Crystal; Case; Method; Result
Si(110) covered by 1 ML H (one per top Si atom); etch step (*Si)(*SiH)2Si(OH) + OH(g) → Si-O-Si, with the radical bridging the two atoms whose bond has parted (OH• breaking the Si-Si chain bond), simulation cell with a 1.25 nm² cross-section parallel to the surface; r²SCAN+rVV10; r(Si–O) for the newly formed bond, product 1.75 Å
hydroxylated α-cristobalite SiO2(101) with 4.9 single silanols per nm²; "reaction O-SiMe2(NMe2)* + O3 → O-SiMe(NMe2)(OOOMe)* (oxidant's insertion; following O-H* + SiMe2(NMe2)2 → O-SiMe2(NMe2)* + HNMe2; the grafted Si is bonded to one O of the surface), cell cross-section 1.63 nm² parallel to the surface"; r²SCAN+rVV10; "r(Si-O), bond formed, in the product geometry 1.66 Å; r(C-O), bond formed, in the product geometry 1.43 Å"